| Formula | Symmetry | Case | Method | Remark | Formation energy [eV] |
|---|---|---|---|---|---|
| Ta2Nb6AsP7 | Pm | neutral Nb interstitial, 32-atom cell, from the pure elements | optB88-vdW | doubtful: it includes the strain energy of another functional's geometry | 6.14 |
| Ba3LaRu2O9 | P63/mmc | neutral Ru vacancy, 30-atom cell, from the pure elements | PET-OMat-S (machine-learned potential) | - | 5.91 |
| CoMoNi2Si5 | I-4m2, No. 119 | Mo_Co^0, 45-atom cell, chemical potentials of the pure elements | SevenNet-0 (machine-learned potential) | - | 1.32 |
| Ti3Pt2Ga | P4/mmm | neutral Pt vacancy, 24-atom cell, from the pure elements | DFT-r2SCAN | - | 3.31 |
| GeKLaSe4 | P21, No. 4 | V_Se^0 (site 2 of 4), 28-atom cell, chemical potentials of the pure elements | DFT-PBEsol | - | 1.19 |
| AuCaGeZn2 | I4mm, No. 107 | Ge_Au^0, 25-atom cell, chemical potentials of the pure elements | DFT-r2SCAN | - | 0.45 |
| FeSi2Zr2 | C2/m, No. 12 | Fe_Si^0 (9-fold site), 30-atom cell, chemical potentials of the pure elements | DFT-r2SCAN | - | 2.34 |
| B2MoNi | Pnma, No. 62 | V_Ni^0, 32-atom cell, chemical potentials of the pure elements | DFT-PBEsol | - | 1.79 |